{"formula": "adsorbate-free W(110) surface", "case": "ordered monolayer of the phosphonic acid C6H7O3P (R-PO(OH)2 → RPO3H* + ½ H2, R = phenyl)", "xc": "r2SCAN+rVV10 on rev-vdW-DF2 geometries", "remark": "this kind of calculation missed its lab check; at one density or more, a ring has leant over, and binds through its carbons; at one density or more, a proton has passed between the heads, so the equation gives their average form", "energetically most favorable coverage on a per-molecule basis (out of 3.54, 4.04 and 4.72) [molecules/nm²]": 4.04}